Simulation summary

1. Ru at the grain boundary of a Σ5 (001) twist bicrystal of fcc Cu, on Cu sites, solute coverage 1.56 atoms/nm²: DFT-r2SCAN min. Ru-Cu interatomic distance, d_min 2.62 Å, Q_Bader of solute Ru -0.14 e, solute-induced expansion normal to the boundary (relative to the clean boundary) 0.03 Å